{"formula": "Ca₂AgSbS₄", "sg": "P2/m", "xc": "DFT (r2SCAN)", "average volume per atom [Å3/atom]": 22.4}